First-principles data

- cubic SrMgIn2 (space group No. 225): GGA-PBEsol longitudinal speed of sound in a polycrystal 3.250 km/s, transverse speed of sound in a polycrystal 1.648 km/s, elastic Debye temperature 184.2 K